Calculated properties

According to r2SCAN, trigonal SrCa2P2 (space group P-3m1, trigonal) has a formation energy per atom of -1.35 eV/atom.
According to r²SCAN+rVV10, orthorhombic Cu2MoO4 (space group Fddd, orthorhombic) has a magnetic moment per atom of 0.00 Bohr magnetons per atom.
According to r²SCAN+rVV10, orthorhombic barium orthosilicate (space group Pnma, orthorhombic) has a shear modulus of 42 GPa and a Young's modulus (Y) of 108 GPa.
According to r2SCAN, orthorhombic CaYMg6(001) surface (space group Amm2, orthorhombic) has a surface energy γ of 0.79 J/m2.
At the r2SCAN level, orthorhombic LiNiAsO4(010) surface (space group Imma, orthorhombic) shows a surface energy γ of 1.14 J/m2.
At the DD-RSH-CAM with spin-orbit coupling level, olivine-type cadmium orthogermanate shows a calculated DD-RSH-CAM minimum direct gap minus fundamental gap of 0.00 eV.
At the r²SCAN+U level, rhombohedral Mn2GaSbO6 (space group R3, rhombohedral) shows a volume per atom of 11.3 Å³/atom.
At the evGW0 from r²SCAN level, chalcopyrite magnesium germanium arsenide shows an Eg^dir (evGW₀) of 1.78 eV.
At the r²SCAN with spin-orbit coupling level, tetragonal SrCu2O2 (space group I4_1/amd, tetragonal) shows a r2SCAN spin splitting at the valence band maximum of 0.000 meV, a linear spin-splitting coefficient at the valence band maximum (r2SCAN) of 0.00 eV Å, a Rashba contribution to the spin texture at the valence band edge (r2SCAN) of 0.00 %, a conduction-band-edge spin splitting calculated with r²SCAN of 0.000 meV and a linear-in-k spin-splitting parameter of the conduction band edge from r²SCAN of 0.00 eV Å.
At the r2SCAN level, interstitial F in rock-salt CrN (space group Fm-3m) shows an effective volume of one added fluorine atom of 14.1 Å^3 and a change in total magnetic moment of the cell on adding one F atom of 1 Bohr magnetons.
According to r2SCAN, orthorhombic HfTa5Mo6 (space group Immm, orthorhombic) has a shear modulus of 63 GPa and a Young's modulus (Y) of 173 GPa.
At the HSE06 level, AlSiCN (space group P3m1) shows a calculated minimum direct band gap of 5.41 eV, a theoretical density of 3.25 g cm⁻³ and an energy above the lowest-energy combination of other phases of 35 meV/atom.
According to r²SCAN, without spin-orbit coupling, over all directions, tetragonal Cu2CdO4 (space group I4_1/a, tetragonal) has an effective mass of electrons of 1.99 m_0.
At the r2SCAN level, monoclinic Sr3TcO6 (space group P2_1/c, monoclinic) shows a theoretical density of 5.20 g cm⁻³, an energy above the lowest-energy combination of other phases of 24 meV/atom, a cohesive energy per atom of 5.42 eV/atom and a DOS at the Fermi level of 0.18 per eV per atom.
According to r²SCAN+U+rVV10, triclinic Ca4MgFe8O17 (space group P1, triclinic) has a formation energy per atom of -2.24 eV/atom.
According to r²SCAN+rVV10, orthorhombic SrPtIn4 (space group Cmcm, orthorhombic) has a bulk modulus of 65 GPa.
At the the study of doping limits (r²SCAN+rVV10, against HSE06's band edges) level, monoclinic ordered CuAlTe0.5Se1.5 (space group C2, monoclinic) shows an n-type Fermi-level limit below EC of 1.13 eV and a p-type doping limit above the VBM of 0.00 eV.
At the r²SCANh level, cubic Mg32Si15P (space group Im-3m, cubic) (NM calculation) shows a volume per atom of 21.0 Å³/atom.
At the r2SCAN level, the (10-1) surface of Zr4Cu2In5 (space group P2/m) shows a non-dissociative H2 adsorption energy with the r2SCAN functional of -0.39 eV.
At the r2SCAN level, monoclinic ordered Sc0.25Ga0.75N (space group Cm, monoclinic) shows a formation energy per atom of -0.88 eV/atom.
According to r2SCAN, rhombohedral SmZnPO (space group R-3m, rhombohedral) has a shear modulus of 60 GPa and a Young's modulus (Y) of 151 GPa.
At the HSE06, as a correction to r²SCAN+rVV10 level, tetragonal ZrOTe(001) surface (space group P4/nmm, tetragonal) shows an ionization energy I from DFT-HSE06 of 5.65 eV and a depth of the HSE06 conduction band minimum below the vacuum level of 4.34 eV.
According to r2SCAN, hexagonal Y5Sb3(10-10) surface (space group P6_3/mcm, hexagonal) has a WF of 3.80 eV.
According to r²SCAN+U, MgNi4O8 (space group R-3m) has a magnetic moment per atom of 0.00 Bohr magnetons per atom.